{"compound": "a single Co adatom on two layers of pseudomorphic Mo on Ru(0001)", "method": "DFT-PBEsol", "remark": "not checked against measurements; functionals disagree on its spin; the added element's arrangement is assumed", "surface migration energy by the hopping mechanism, easiest direction [eV]": 0.260, "Ed (hopping, second easiest direction) [eV]": 0.471}
{"compound": "H_i defect in amorphous In-La oxide, cation ratio In:La = 5:1", "system": "charge +1, H bonded to an O whose In neighbours lie at 2.15, 2.28, 2.29 Å, next O at 1.58 Å from the H", "method": "DFT-r2SCAN", "remark": "a learned potential made the glass; this method's wavenumbers just missed their lab check", "ν_O-H (harmonic) [cm⁻¹]": 2710, "O–H distance [Å]": 1.016, "Bader atomic charge of H [e]": 0.63}
{"compound": "α-quartz silica", "space_group": "P3_221, #154", "system": "Mg_{Si}-Li_{i} pair, spin magnetic moments of 2 and 1 μB in charge states +1 and 0, respectively", "method": "DFT-HSE06", "remark": "the spin is unsure; the carrier changes its orbital on the way; from an extrapolated curve; such barriers missed their lab check, and real ones can be far lower", "classical thermal barrier for hole capture from the 1D configuration-coordinate model, starting charge state 0 [eV]": 0.00}
{"compound": "monoclinic ZrO2", "space_group": "P21/c", "system": "Ta on Zr's site next to Y on Zr's site, in its lowest form at each charge", "method": "DFT-HSE06", "remark": "not checked against measurements", "V_rel (q = -1, EF = VBM) [Å^3]": 3.7, "relaxation volume for q = -1, EF at the CBM [Å^3]": 4.3}
{"compound": "bare β-Si3N4(0001)", "system": "N atom (in C6H18N3Ti; bonded to 2 C and Ti) of reacted Ti(NMe2)4 (split into C6H18N3Ti (on N and Si) and C2H6N (on Si)), coverage 0.67 per nm²", "method": "HSE06 ΔSCF on r²SCAN+rVV10 geometries", "remark": "not checked against measurements; the surface is metastable, as it has a lower form; other products may be lower", "N 1s BE shift (ref. N bonded to 2 C and Ti in TDMAT gas) [eV]": 0.54}
{"compound": "amorphous Ga-Zn oxide (Ga:Zn = 2:1)", "system": "H atom (neighbours Ga at 1.63 Å (which has 4 O), Zn at 1.74 Å (3 O); nearest O at 2.62 and 2.67 Å) at an O vacancy holding one H (charge 0; as H on metal; the missing O was bonded to 2 Ga and 1 Zn; nearest metals Ga at 1.6 Å, Zn at 1.8 Å, Ga at 3.0 Å, Zn at 3.3 Å and Ga at 3.4 Å)", "method": "LAK on r²SCAN geometries", "remark": "a learned potential made the glass; this form is never the stable one in HSE06", "atomic s spin population ρs in the PAW sphere [electrons]": 0.000}
{"compound": "Ge–H bond of the Ge cluster GeH2(GeH3)–H oxidized by aqueous H2O2 in the presence of HF", "system": "extra explicit H2O: 3, etchant: 1 M and preassociated, oxidation: single-step", "method": "PBE0-D3(BJ)/SMD//B3LYP-D4", "remark": "this method missed its lab check; the change with temperature is unreliable; B3LYP-D4 and ωB97M-V disagree, so the saddle may be misplaced; ωB97M-V's barriers for Ge and SiGe are far above those from measured etch rates", "log10(k_Eyring/s⁻¹) per bond at 80 °C with 1 mol/L pre-associated etchant": -6.2}
{"compound": "cubic diamond (carbon)", "system": "S_{C}-C_{i} pair, lowest-energy configuration for each charge state", "method": "DD-r²SCAN", "V_rel (q = +1, EF = VBM) [Å^3]": 16.7, "relaxation volume for q = +1, EF at the CBM [Å^3]": 17.5, "lowest (most negative or least positive) strain derivative of the formation energy among defect orientations, (001) biaxial tension, charge state +1, Fermi level at the valence band maximum [meV/%]": -1118, "maximum dE_f/dε over defect orientations for biaxial tensile strain in the (001) plane, q = +1, EF at the VBM [meV/%]": -566, "dE_f/dε for uniaxial stress ∥ [110] (ε > 0 in tension, q = +1, EF = E_VBM, min. over orientations) [meV/%]": -583, "formation energy change per unit tensile strain under [110] uniaxial stress, highest value over orientations, q = +1, EF at the valence band maximum [meV/%]": -229}
{"compound": "amorphous oxide with a metal composition of In:Ga:Zn = 4:1:1", "system": "O atom (bonded to 3 In and 1 Zn; 2.96 Å from the defect) at an O vacancy with one H 2.6 Å away (charge -1; as H on metal; the missing O was bonded to 3 In and 1 Zn; the metals nearest to the vacant site are Ga at 1.7 Å, In at 1.7 Å, In at 2.5 Å, In at 2.9 Å and Zn at 3.2 Å)", "method": "DFT-r2SCAN", "remark": "such values missed their lab check; a learned potential made the glass; metals trap two of the electrons, and in HSE06 such forms are almost never as stable as charge +1", "NQCC C_Q for ¹⁷O [MHz]": 2.08, "quadrupolar asymmetry": 0.42}
{"compound": "surface-fluorinated rutile-type SnO2(110) with an areal F density of 9.3 nm⁻²", "system": "ligand transfer F* + SiHCl(CH3)2 → Cl* + SiHF(CH3)2, which hands Cl to a top Sn atom (originally bonded to 5 O and 1 F), simulation cell with a 1.29 nm² cross-section parallel to the surface", "method": "transition-state theory on HSE06-D3(BJ)//r²SCAN+rVV10", "remark": "r2SCAN+rVV10 missed its lab check on barriers; a lower path may exist; sensitive to the slab's thickness", "log10 of the rate per vacant site in s⁻¹ for barrier crossing from the gas phase, 1 Torr and 150 °C": -8.2, "log10 of the rate per vacant site in s⁻¹ for barrier crossing from the gas phase, 1 Torr and 250 °C": -6.6, "log10 of the rate per vacant site in s⁻¹ for barrier crossing from the gas phase, 1 Torr and 350 °C": -5.4, "log10 of the unimolecular rate constant in s⁻¹ at 150 °C, adsorbed state to transition state": -2.3, "log10 of the unimolecular rate constant in s⁻¹ at 250 °C, adsorbed state to transition state": 0.4, "log10 of the unimolecular rate constant in s⁻¹ at 350 °C, adsorbed state to transition state": 2.2}
{"compound": "bare Rh(111)", "system": "gain peak (mostly the C-O stretch of CO bonded to three Rh) in the infrared difference spectrum (after less before, reacting groups only, field normal to the surface, 20 cm-1 line width) of the step Ni(CO)4 → Ni(CO)3* + CO*, 1.0 nm² cell", "method": "r²SCAN+rVV10", "remark": "not checked against measurements; the product may have lower forms", "increase in infrared intensity per cell (equivalent single line of the same height) [km/mol]": 41}
{"compound": "fluorinated β-Ga2O3(010), with 11.6 F per nm²", "system": "reaction Ga* + 3 F* + 2 NH3(g) → Ga vacancy + GaF(NH2)2(g) + 2 HF(g) at a top Ga atom (originally bonded to 3 F and 2 O), 1.37 nm² cell", "method": "ωB97M-V//r²SCAN+rVV10", "remark": "r2SCAN+rVV10 missed its lab check on which materials etch; the surface is metastable, as it has a lower form", "overall reaction energy per atom removed [eV]": 5.56}
{"compound": "substitutional Ni on the Ir site at the Σ3 (111)[1-10] symmetric tilt grain boundary of CsCl-type IrAl", "system": "one impurity atom per 0.62 nm²", "method": "DFT-PBEsol", "remark": "not checked against measurements; the fracture surfaces are metastable", "Δ(2γ_int) per solute atom in the Rice-Wang model, solute at its most stable site on either fracture surface (negative = embrittling) [eV]": -0.82}
{"compound": "amorphous HfO2 with 6.7 OH per nm²", "system": "recoil ejection of OH from the surface, kick along the outward normal to the group OH as a whole, which has 2 O-Hf bonds to the surface and whose O lies 1.41 Å below the highest atom, 1.19 nm² cell at 0 K, one trajectory after a recoil of 8.147 eV", "method": "r²SCAN molecular dynamics", "remark": "a learned potential made the glass", "restoring force on OH at 5.73 fs [eV/Å]": 3.37, "restoring force on OH at 12.15 fs [eV/Å]": 3.26, "restoring force on OH at 18.32 fs [eV/Å]": 2.36, "restoring force on OH at 26.68 fs [eV/Å]": 1.82, "restoring force on OH at 37.16 fs [eV/Å]": 1.23, "restoring force on OH at 47.66 fs [eV/Å]": 0.47}
{"compound": "reaction Ti(CH3CH(CH3)O)2* → Ti(CH3CH(CH2)O)(CH3CH(CH3)O)* + H* on Si/Ti-terminated C54-TiSi2(131) (axes a < b < c)", "method": "r²SCAN+rVV10//rev-vdW-DF2", "remark": "this method puts whole depositions too far uphill", "reaction energy at infinite separation of the adsorbed species [eV]": 0.32}
{"compound": "elementary step Co(CO)3(NO)* → Co(CO)3* + NO* over the Al/Co termination of CoAl(110) after deposition of 14.3 Al atoms per nm²", "system": "0.91 nm² of surface per periodic cell", "method": "r²SCAN+rVV10//rev-vdW-DF2", "remark": "the same calculation in rev-vdW-DF2 missed its lab check on clean surfaces' barriers; the surface itself rearranges; the layer rearranges into a lower form than its reference; an adsorbed state may be short-lived; only an estimate, as no saddle converged; the slab's lower magnetic state isn't used", "forward activation barrier from the adsorbed reactant [eV]": 0.43}
{"compound": "reaction Ni(iPr-amd)2(g) + 3 Al(N(CH3)2)3(g) → NiAl3(s) + HiPr-amd(g) + CH3CHCH2(g) + 9 CH3NCH2(g) + CH3CCH(g) + CH3CN(g) + 9/2 H2(g) + NH3(g)", "system": "HiPr-amd: N,N'-diisopropylacetamidine, iPr-amd: N,N'-diisopropylacetamidinate", "method": "ωB97M-V with measured sublimation enthalpies and rev-vdW-DF2's formation energy of the solid", "remark": "this method missed its lab check", "reaction enthalpy at 298 K [eV]": 13.29}
{"compound": "silicon-I", "system": "Zn_{Si}-O_{i} pair, total magnetic moment 0 μB for q = 0 and 1 μB for q = -1, metastable configuration at q = 0", "method": "HISS", "ΔQ (0/-1) [amu^½ Å]": 4.03, "maximum displacement of any atom between the q = 0 and q = -1 geometries [Å]": 0.34}
{"compound": "a rearranged form of hydroxylated hexagonal La2O3(0001), with OH, after replacing 7.5 OH per nm² by Br", "system": "1.20 nm² cell", "method": "r²SCAN+rVV10", "remark": "a rebuilt layer, which a real surface needn't reach; from a provisional projection", "ICOHP before modification, averaged over the intact back bonds between O and lifted surface La bound to 2 added Br [eV]": -3.43, "mean post-modification ICOHP of the unbroken back bonds to oxygen for a lifted surface lanthanum atom bonded to 2 of the added bromine atoms [eV]": -4.06}
{"compound": "α-aluminum oxide", "system": "C_{Al}-F_{O} pair, charge +3, spin 1/2, about C1 symmetry, nucleus: O with 4 Al at 1.87 to 2.06 Å, 2.43 Å from the atom with the most spin", "method": "DFT-HSE06", "¹⁷O Fermi contact term [MHz]": -23.6, "anisotropic part b of the ¹⁷O hyperfine interaction (A∥ = a_iso + 2b) [MHz]": -28.6, "integrated spin magnetization in the atom's Voronoi volume [electrons]": 0.165, "s contribution to the site's PAW-sphere spin magnetisation [electrons]": 0.004, "PAW-sphere p spin population of the atom [electrons]": 0.146}
{"compound": "amorphous oxide with a metal composition of In:Ga:Zn = 1:3:2", "system": "O atom (bonded to 1 Ga and 2 Zn; 3.43 Å from the defect) at interstitial H (charge +1; as a hydroxyl; nearest metals Ga at 2.4 Å, Zn at 2.6 Å, Ga at 2.7 Å, Ga at 2.9 Å and Zn at 3.0 Å)", "method": "LAK on r²SCAN geometries", "remark": "such values missed their lab check; a learned potential made the glass", "NQCC C_Q for ¹⁷O [MHz]": 4.26}
{"compound": "gaseous Ti(NMe2)3(O2CH)", "system": "name: tris(dimethylamido)(formato)titanium", "method": "binary-encounter-Bethe (BEB) theory on Hartree-Fock orbitals with an ωB97M-V threshold", "remark": "not checked against measurements", "Maxwellian EII rate coefficient at kT_e = 2 eV [m³/s]": 8.5e-16, "Maxwellian EII rate coefficient at kT_e = 3 eV [m³/s]": 5.9e-15, "Maxwellian EII rate coefficient at kT_e = 5 eV [m³/s]": 3.6e-14, "Maxwellian EII rate coefficient at kT_e = 10 eV [m³/s]": 1.9e-13}
{"compound": "RuAl", "space_group": "Pm-3m", "system": "rearranged defect that began as N on Al's site", "method": "DFT-r2SCAN", "remark": "not checked against measurements; a host atom left its site as it relaxed", "defect formation energy relative to the lowest-energy N site at the Ru-rich limit where a native defect becomes spontaneous [eV]": 1.72, "defect formation energy relative to the lowest-energy N site at the Al-rich limit where a native defect becomes spontaneous [eV]": 2.66, "formation energy relative to the most stable N site, at the midpoint of the chemical potential range [eV]": 2.19}
{"compound": "cubic yttria", "system": "Ge_{Y}-Zr_{Y} pair, 0 charge state, at the Y site coordinated by 6 O (2.28 Å) and the one coordinated by 6 O (2.25–2.33 Å)", "method": "DFT-r2SCAN", "net Bader charge of one yttrium atom located 3.4 Å from the centre of the defect [e]": 2.20, "net Bader charge of one oxygen atom located 3.4 Å from the centre of the defect [e]": -1.45, "net Bader charge of one oxygen atom located 3.6 Å from the centre of the defect [e]": -1.42, "net Bader charge of one oxygen atom located 3.7 Å from the centre of the defect [e]": -1.43, "net Bader charge of one oxygen atom located 3.9 Å from the centre of the defect [e]": -1.45, "net Bader charge of one yttrium atom located 4.4 Å from the centre of the defect [e]": 2.20}
{"compound": "ordered Hf0.5Zr0.5O2", "space_group": "Pc, #7", "system": "C_{O}, before capture: O site, 2 Hf + 2 Zr at d̄ = 2.19 Å, after capturing an electron: O site, 2 Hf + 2 Zr at d̄ = 2.19 Å, M = 0 μB (q = +4), 1 μB (q = +3), metastable at q = +3", "method": "DD-r²SCAN", "remark": "it has rearranged away from the named sites", "ΔQ (+4/+3) [amu^½ Å]": 4.59, "maximum displacement of any atom between the q = +4 and q = +3 geometries [Å]": 0.30}
{"compound": "GaN (gallium nitride)", "space_group": "P6_3mc, #186", "system": "Ca on Ga's site at the threading edge (a-type) dislocation, Burgers vector 1/3⟨11-20⟩, line along [0001], glide plane (1-100), core structure: 5/7 ring, one defect per 10.4 Å of line", "method": "HSE06 on r²SCAN geometries", "remark": "the same calculation in r2SCAN missed its lab check in Si", "binding energy to the dislocation (positive = attractive) at a Fermi level 1.6 eV above the VBM [eV]": 2.22, "binding energy to the dislocation (positive = attractive) at a Fermi level 2.8 eV above the VBM [eV]": 2.03}
{"compound": "amorphous In-Ga-O with In:Ga = 1:2", "system": "O atom (bonded to 2 In and 1 Ga; 3.06 Å from the defect) at interstitial H (charge -1; as a hydroxyl; nearest metals Ga at 2.5 Å, Ga at 2.6 Å, In at 2.6 Å, Ga at 2.8 Å and In at 2.8 Å)", "method": "LAK on r²SCAN geometries", "remark": "such values missed their lab check; a learned potential made the glass; metals trap two of the electrons, and in HSE06 such forms are almost never as stable as charge +1; includes a lasting rearrangement of the glass", "NQCC C_Q for ¹⁷O [MHz]": 5.82}
{"compound": "amorphous In-Zn-O with In:Zn = 1:5", "system": "Zn atom (neighbours O at 1.87, 1.94, 1.95 and 2.41 Å; nearest metal Zn at 2.58 Å; 2.34 Å from the defect) at an O vacancy (charge +2; the missing O was bonded to 1 In and 3 Zn; nearest metals Zn at 2.2 Å, In at 2.3 Å, Zn at 2.3 Å, Zn at 2.5 Å and Zn at 3.3 Å)", "method": "r²SCAN ΔSCF", "remark": "not checked against measurements; a learned potential made the glass; without the cell's charged background, about 0.2 eV higher per unit of positive charge", "EB(Zn 2p) − ⟨EB(Zn 2p, defect-free film)⟩ [eV]": 0.52}
{"compound": "(CH3)2NNH2(ad) → CH3N(CH2)NH2(ad) + H(ad) on EtCp/Mo(110) (EtCp precoverage 2.3 × 10¹⁴ cm⁻²)", "system": "1.75 nm² of surface per periodic cell", "method": "RPBE//rev-vdW-DF2", "remark": "any barrier to entering the layer is left out", "transition-state energy relative to the gas-phase reactant [eV]": 2.13}
{"compound": "clean GaAs(110) surface", "system": "surface Ga atom (bonded to 3 As, and to N of the adsorbate; 0.2 Å below the adsorbate-free surface's top heavy atom) beside intact adsorbed ZrCp(NMe2)3, 0.74 nm⁻² coverage", "method": "r²SCAN on r²SCAN+rVV10 geometries", "Ga Bader charge (ground state) [e]": 0.88, "q_Bader(Ga) with the core hole (hole charge included) [e]": 0.86}
{"compound": "amorphous In-Ga-O with In:Ga = 3:1", "system": "In atom (bonded to 6 O; 2.98 Å from the defect) at interstitial H (charge -1; as H on metal; nearest metals Ga at 1.6 Å, In at 2.3 Å, In at 3.0 Å, Ga at 3.4 Å and In at 3.5 Å)", "method": "DFT-r2SCAN", "remark": "such values missed their lab check, which had only other elements; a learned potential made the glass; usually not the lowest form at this charge; includes a lasting rearrangement of the glass", "indium-115 quadrupolar coupling C_Q [MHz]": -194, "quadrupolar asymmetry": 0.38}
{"compound": "amorphous In-Zn-O with In:Zn = 5:1", "system": "O atom (bonded to 3 In at 2.05 to 2.07 Å), non-defective cell, melt-quench realization 6", "method": "LAK on r²SCAN geometries", "remark": "such values missed their lab check; a learned potential made the glass", "NQCC C_Q for ¹⁷O [MHz]": 4.67}